Calculated properties

formula, system, functional, remark, calculated mean energy of the majority-spin Ga p level in the gap (above the valence band edge) [eV], calculated bottom of the majority-spin Ga p level in the gap (above the valence band edge) [eV], calculated top of the majority-spin Ga p level in the gap (above the valence band edge) [eV], occupancy of the majority-spin Ga p level in the band gap [%], share on Ga of the majority-spin Ga p level in the gap [%]
4H-SiC (P63mc) with Ga on 2.78% of the C sites (1.3×10²¹ cm⁻³), "periodic array of neutral dopants, site beside 4 Si (hexagonal), at the undoped r2SCAN lattice, site symmetry 3m, no spin-orbit coupling", TASK on r2SCAN geometries, "not checked against measurements; another form is close in energy, and other methods may prefer it; the valence band edge is ill-defined", 0.76, 0.16, 1.37, 99, 31